Task: estimate the harmonic transition-state theory on optB88-vdW//rev-vdW-DF2 result for the surface reaction Al(CH3)2Cl* → Al(CH3)2* + Cl* on aluminum-terminated RuAl(100) precovered with 1.9 PF3/nm² (1.07 nm² cell) (remark: the same calculation in rev-vdW-DF2 missed its lab check on clean surfaces' barriers; may be too fast, as any rise to the separated fragments isn't counted).
Answer: log10 of the probability of reaction per impinging gas molecule at 300 °C, provided the layer does not block it 0.0